Ba₂EuCmO₆ [#225] by r²SCAN => volume 16.8 Å³ per atom
NaPRh₂Si [#107] by r²SCAN => volume 15.7 Å³ per atom
C20H28CoN4O12 [P-1] by r²SCAN+rVV10 => volume 8.7 Å³ per atom
GaInLa₂O₆ [#14] by r²SCAN => volume 13.0 Å³ per atom